First-principles data

r2SCAN+rVV10 on rescaled r2SCAN geometries gives O trapped at a vacancy of Nb in Nb4N3 (I4/mmm) (the lowest of the inequivalent Nb sites, O next to 5 Nb, host N displaced off the lattice sites) (remark: not checked against measurements; the lowest interstitial has a host atom off its site, which may take a high barrier to reach; in the undisturbed crystal it would dissolve less, bind to vacancies more strongly and perhaps move faster) a ZPE-uncorrected E_bind(O_i–vacancy) with attraction taken as positive of 1.47 eV and a zero-point-corrected vacancy binding energy E_bind of interstitial O (ZPE from r2SCAN, positive when binding is favorable) of 1.46 eV.
r2SCAN gives O trapped at a vacancy of Nb in NbN (P-6m2) (O next to 2 Nb and 4 N) (remark: not checked against measurements) a ZPE-uncorrected E_bind(O_i–vacancy) with attraction taken as positive of 0.82 eV and an E_b of interstitial O to the vacancy (with ZPE, E_b > 0 for attraction) of 0.85 eV.
r2SCAN+rVV10 on rescaled r2SCAN geometries predicts that O at a vacancy trap on the V sublattice of hexagonal V₂AlC (P6₃/mmc, hexagonal) (O coordinated by 3 Al and 1 V) (remark: not checked against measurements) has a ZPE-uncorrected E_bind(O_i–vacancy) with attraction taken as positive of 0.38 eV and a zero-point-corrected vacancy binding energy E_bind of interstitial O (ZPE from r2SCAN, positive when binding is favorable) of 0.38 eV.
PBEsol on rescaled r2SCAN geometries predicts that one O atom captured by the Mo monovacancy in hexagonal MoP (P6̄m2, hexagonal) (O coordinated by 2 Mo and 4 P) (remark: not checked against measurements) has a ZPE-uncorrected E_bind(O_i–vacancy) with attraction taken as positive of 1.10 eV and a zero-point-corrected vacancy binding energy E_bind of interstitial O (ZPE from r2SCAN, positive when binding is favorable) of 1.12 eV.